Calculated properties

crystal  case  functional  remark  result
vacancy-compensated Tb-doped Pca2₁ Hf₀.₅Zr₀.₅O₂, Tb on 6.25% of cation sites and vacancies on 1.56% of O sites  at zero stress, single quasirandom Hf₁₅Zr₁₅Tb₂O₆₃ supercell without domain walls, tensor axes: 1 long axis, 3 along P (P = 0 in fluorite)  r2SCAN+rVV10  not checked against measurements  stiffness matrix element C11 373 GPa; stiffness matrix element C22 382 GPa; stiffness matrix element C33 375 GPa; stiffness matrix element C23 125 GPa; stiffness matrix element C13 116 GPa; stiffness matrix element C12 149 GPa
Ti-substituted Pca2₁ Hf₀.₅Zr₀.₅O₂, 12.5% of cation sites  Hf₁₄Zr₁₄Ti₄O₆₄ SQS (one configuration), (111) film, in-plane strain -2% biaxial, single domain, long axis labelled 1, polarization axis labelled 3 with its sense taken from the fluorite parent  DFT (LDA)  not checked against measurements  stiffness matrix element C11 449 GPa; stiffness matrix element C22 415 GPa; stiffness matrix element C33 380 GPa; stiffness matrix element C23 141 GPa; stiffness matrix element C13 144 GPa; stiffness matrix element C12 192 GPa
wz-GaN:Li,Zr with 8.33% Li and 16.7% Zr as percentages of all cation sites  cell and ions relaxed to zero stress, one Ga₃₆Zr₈Li₄N₄₈ SQS cell, single ferroelectric domain  DFT (LDA)  not checked against measurements  stiffness matrix element C11 279 GPa; stiffness matrix element C12 129 GPa; stiffness matrix element C13 108 GPa; stiffness matrix element C33 243 GPa; stiffness matrix element C44 73 GPa
Pca2₁ Hf₀.₅Zr₀.₅O₂ with 12.5% Gd on cation sites and 6.25% F on anion sites  at zero stress, single quasirandom Hf₁₄Zr₁₄Gd₄O₆₀F₄ supercell without domain walls, tensor axes: 1 long axis, 3 along P (P = 0 in fluorite)  DFT (r2SCAN)  not checked against measurements  stiffness matrix element C11 345 GPa; stiffness matrix element C22 372 GPa; stiffness matrix element C33 365 GPa; stiffness matrix element C23 129 GPa; stiffness matrix element C13 108 GPa; stiffness matrix element C12 138 GPa
orthorhombic HfO₂ (Pca21, No. 29) with 6.25% of its cations replaced by La, one (001) cation plane being filled before the adjacent one is started, and 1.56% of its O sites left vacant to balance the charge  at zero stress, Hf₃₀La₂O₆₃ supercell without domain walls, tensor axes: 1 long axis, 3 along P (P = 0 in fluorite)  DFT (r2SCAN)  not checked against measurements  stiffness matrix element C11 352 GPa; stiffness matrix element C22 383 GPa; stiffness matrix element C33 369 GPa; stiffness matrix element C23 124 GPa; stiffness matrix element C13 99 GPa; stiffness matrix element C12 138 GPa
Pca2₁ Hf₀.₅Zr₀.₅O₂ with 3.12% Sc on cation sites and 1.56% H on anion sites  at zero stress, single quasirandom Zr₁₆Hf₁₅ScO₆₃H supercell without domain walls, tensor axes: 1 long axis, 3 along P (P = 0 in fluorite)  DFT (r2SCAN)  not checked against measurements  stiffness matrix element C11 369 GPa; stiffness matrix element C22 396 GPa; stiffness matrix element C33 393 GPa; stiffness matrix element C23 129 GPa; stiffness matrix element C13 107 GPa; stiffness matrix element C12 140 GPa
polar Pca2₁ phase of ZrO₂ with 12.5 cat.% La and 6.25 cat.% Mo  at zero stress, single quasirandom Zr₂₆La₄Mo₂O₆₄ supercell without domain walls, tensor axes: 1 long axis, 3 along P (P = 0 in fluorite)  r2SCAN+rVV10  not checked against measurements  stiffness matrix element C11 261 GPa; stiffness matrix element C22 322 GPa; stiffness matrix element C33 321 GPa; stiffness matrix element C23 120 GPa; stiffness matrix element C13 88 GPa; stiffness matrix element C12 110 GPa
polar orthorhombic (Pca21) HfO2 with Ca on 3.12% of the cation sites and Mo on 3.12% of the cation sites  stress-free, one quasi-random Hf30CaMoO64 cell, single domain, axis 1 the long one and 3 along the polarization as counted from fluorite  DFT (PBEsol)  not checked against measurements  stiffness matrix element C11 355 GPa; stiffness matrix element C22 380 GPa; stiffness matrix element C33 370 GPa; stiffness matrix element C23 125 GPa; stiffness matrix element C13 107 GPa; stiffness matrix element C12 137 GPa
vacancy-compensated Al-doped Pca2₁ Hf₀.₇₅Zr₀.₂₅O₂, Al on 6.25% of cation sites and vacancies on 1.56% of O sites  at zero stress, single quasirandom Hf₂₃Zr₇Al₂O₆₃ supercell without domain walls, tensor axes: 1 long axis, 3 along P (P = 0 in fluorite)  r2SCAN+rVV10  not checked against measurements  stiffness matrix element C11 332 GPa; stiffness matrix element C22 394 GPa; stiffness matrix element C33 401 GPa; stiffness matrix element C23 133 GPa; stiffness matrix element C13 98 GPa; stiffness matrix element C12 130 GPa
ZrO₂:Se in the polar Pca21 orthorhombic phase, 3.12% anion-site substitution  at zero stress, Zr₃₂O₆₂Se₂ supercell without domain walls, tensor axes: 1 long axis, 3 along P (P = 0 in fluorite)  r2SCAN+rVV10  not checked against measurements  stiffness matrix element C11 357 GPa; stiffness matrix element C22 329 GPa; stiffness matrix element C33 323 GPa; stiffness matrix element C23 119 GPa; stiffness matrix element C13 106 GPa; stiffness matrix element C12 159 GPa
polar orthorhombic (Pca21) Hf0.75Zr0.25O2 with Mg on 6.25% of the cation sites and compensating vacancies on 3.12% of the O sites  stress-free, one quasi-random Hf23Zr7Mg2O62 cell, single domain, axis 1 the long one and 3 along the polarization as counted from fluorite  r2SCAN+rVV10  not checked against measurements  stiffness matrix element C11 366 GPa; stiffness matrix element C22 390 GPa; stiffness matrix element C33 399 GPa; stiffness matrix element C23 132 GPa; stiffness matrix element C13 112 GPa; stiffness matrix element C12 146 GPa
Pca2₁ ZrO₂ with 6.25% V on cation sites and 3.12% N on anion sites  at zero stress, single quasirandom Zr₃₀V₂O₆₂N₂ supercell without domain walls, tensor axes: 1 long axis, 3 along P (P = 0 in fluorite)  DFT (LDA)  not checked against measurements  stiffness matrix element C11 304 GPa; stiffness matrix element C22 350 GPa; stiffness matrix element C33 347 GPa; stiffness matrix element C23 105 GPa; stiffness matrix element C13 82 GPa; stiffness matrix element C12 107 GPa
polar orthorhombic (Pca21) Hf0.5Zr0.5O2 with Gd on 6.25% of the cation sites, Ge on 3.12% of the cation sites and compensating vacancies on 1.56% of the O sites  stress-free, one quasi-random Zr15Hf14Gd2GeO63 cell, single domain, axis 1 the long one and 3 along the polarization as counted from fluorite  hybrid DFT (HSE06)  not checked against measurements  stiffness matrix element C11 312 GPa; stiffness matrix element C22 388 GPa; stiffness matrix element C33 391 GPa; stiffness matrix element C23 128 GPa; stiffness matrix element C13 101 GPa; stiffness matrix element C12 124 GPa
Cd-doped wurtzite ZnO with Cd on 8.33% of cation sites  (0001) film, ε_xx = ε_yy = +1%, single SQS cell (Zn₄₄Cd₄O₄₈), single ferroelectric domain  r2SCAN+rVV10  not checked against measurements  stiffness matrix element C11 201 GPa; stiffness matrix element C12 127 GPa; stiffness matrix element C13 113 GPa; stiffness matrix element C33 189 GPa; stiffness matrix element C44 36 GPa
La,Sc-codoped polar orthorhombic (Pca2_1) ZrO₂ with La on 3.12% and Sc on 3.12% of the cation sites and compensating vacancies on 1.56% of the O sites  at zero stress, single quasirandom Zr₃₀LaScO₆₃ supercell without domain walls, tensor axes: 1 long axis, 3 along P (P = 0 in fluorite)  r2SCAN+rVV10  not checked against measurements  stiffness matrix element C11 359 GPa; stiffness matrix element C22 360 GPa; stiffness matrix element C33 359 GPa; stiffness matrix element C23 117 GPa; stiffness matrix element C13 108 GPa; stiffness matrix element C12 139 GPa
ferroelectric orthorhombic HfO₂ (space group Pca21) with 1.56% of the anion sites occupied by N and 1.56% by H  at zero stress, Hf₃₂O₆₂NH supercell without domain walls, tensor axes: 1 long axis, 3 along P (P = 0 in fluorite)  hybrid DFT (HSE06)  not checked against measurements  stiffness matrix element C11 387 GPa; stiffness matrix element C22 420 GPa; stiffness matrix element C33 419 GPa; stiffness matrix element C23 135 GPa; stiffness matrix element C13 110 GPa; stiffness matrix element C12 146 GPa
polar Pca2₁ phase of Hf₀.₅Zr₀.₅O₂ with 3.12 cat.% Sr and 6.25 cat.% Ta  at zero stress, single quasirandom Zr₁₅Hf₁₄Ta₂SrO₆₄ supercell without domain walls, tensor axes: 1 long axis, 3 along P (P = 0 in fluorite)  DFT (r2SCAN)  not checked against measurements  stiffness matrix element C11 349 GPa; stiffness matrix element C22 387 GPa; stiffness matrix element C33 377 GPa; stiffness matrix element C23 127 GPa; stiffness matrix element C13 102 GPa; stiffness matrix element C12 135 GPa
Mg-doped wurtzite ZnS with Mg on 50% of cation sites  cell and ions relaxed to zero stress, one Zn₂₄Mg₂₄S₄₈ SQS cell, single ferroelectric domain  hybrid DFT (HSE06)  not checked against measurements  stiffness matrix element C11 103 GPa; stiffness matrix element C12 52 GPa; stiffness matrix element C13 44 GPa; stiffness matrix element C33 111 GPa; stiffness matrix element C44 23 GPa
wurtzite GaN with Be on 16.7% of the cation sites and Hf on 16.7% of the cation sites  stress-free, one quasi-random Ga32Be8Hf8N48 cell, single domain  r2SCAN+rVV10  not checked against measurements  stiffness matrix element C11 307 GPa; stiffness matrix element C12 136 GPa; stiffness matrix element C13 123 GPa; stiffness matrix element C33 285 GPa; stiffness matrix element C44 88 GPa
wz-ZnO:Na,B with 16.7% Na and 16.7% B as percentages of all cation sites  cell and ions relaxed to zero stress, one Zn₃₂Na₈B₈O₄₈ SQS cell, single ferroelectric domain  DFT (r2SCAN)  not checked against measurements  stiffness matrix element C11 142 GPa; stiffness matrix element C12 77 GPa; stiffness matrix element C13 65 GPa; stiffness matrix element C33 136 GPa; stiffness matrix element C44 31 GPa
polar orthorhombic (Pca21) ZrO2 with Ho on 18.8% of the cation sites and compensating vacancies on 4.69% of the O sites  stress-free, one quasi-random Zr26Ho6O61 cell, single domain, axis 1 the long one and 3 along the polarization as counted from fluorite  hybrid DFT (HSE06)  not checked against measurements; the polar phase is strongly distorted; a more distorted form of the stress-free polar phase is lower  stiffness matrix element C11 298 GPa; stiffness matrix element C22 377 GPa; stiffness matrix element C33 381 GPa; stiffness matrix element C23 126 GPa; stiffness matrix element C13 92 GPa; stiffness matrix element C12 117 GPa